First-principles data

Cd$_{4}$Mg$_{2}$SSe$_{4}$Te in C2/m, (001) in-plane biaxial strain of -2.25% / LAK / theoretical bandgap: 0.35 eV
Cu$_{2}$NiO$_{4}$Si in P2/m, [001] axis strained uniaxially by -1.6% / HLE17 / maximum site-projected spin moment: 1.548 μB
TiAu2Zn in P4/mmm, on the lattice of ScAu2Zn / PBEsol / average nearest-neighbor distance: 2.804 Å / ⟨d$_{NN}$⟩ (Ti site, 14-fold coordination): 3.002 Å
AlAs$_{3}$BIn in Cm / r2SCAN / cell length a: 12.95 Å / unit cell dimension b: 3.846 Å / c-axis lattice parameter: 5.631 Å / density: 4.959 g cm⁻³ / average nearest-neighbor distance: 2.251 Å / β angle of the conventional unit cell: 115.7 degrees